* CaVP2O7 (P2_1/c, monoclinic): r2SCAN+U ΔHf -2.77 eV per atom